Calculated properties

Compound, Space group, System, Method, Result
Ti2NbZn (1 0 0), #216, -, r2SCAN, surface formation energy 1.83 J m-2
Nd2Th3, #166, -, r2SCAN, V/N 33.3 A^3/atom
Sc3Fe2Si3, #63, -, "PBEsol+DMFT at 600 K with a fixed double counting, paramagnetic", paramagnetic DMFT band gap 0.0 eV; correlation-induced mass enhancement calculated with DMFT 1.29; γ_DMFT per f.u. 12.2 mJ/(mol K²); largest equal-time local moment ⟨m_z²⟩^(1/2) from dynamical mean-field theory (DMFT) 1.79 μB; largest long-lived local moment along one axis in paramagnetic DMFT 0.35 μB
Ra8Bi4O17, #8, -, r2SCAN, V/N 19.0 A^3/atom
LiMnO4·3H2O (10-10), #186, spin-paired calculation, r2SCAN, surface formation energy 0.16 J m-2
TaPt8, #139, -, r2SCAN, magnetic moment per atom 0.00 μ_B/atom
Cu3Co3Te2O12, R-3, -, r²SCAN+U, V/N 11.0 A^3/atom
Ti2Zn2In, #139, -, r2SCAN, formation energy per atom -0.24 eV/atom
Zr5Sb4, #193, -, revTPSS, magnetic moment per atom 0.00 μ_B/atom
BaGd2O4, #62, -, r2SCAN, shear modulus 57 GPa; tensile modulus 148 GPa
HfCoSi, #62, -, "r²SCAN+DMFT at 600 K with a fixed double counting, paramagnetic", paramagnetic DMFT band gap 0.0 eV; correlation-induced mass enhancement calculated with DMFT 1.21; γ_DMFT per f.u. 6.0 mJ/(mol K²); instantaneous local moment from dynamical mean-field theory 1.371 μB; long-time μ_loc (DMFT) 0.16 μB
Fe6AlGe, P4/mmm, transition: Curie, r²SCAN linear response, Curie temperature TC in the mean-field approximation (linear-response method) 1776 K; paramagnetic Curie temperature θp from linear-response theory 1773 K; spin-wave bandwidth (linear response) 641 meV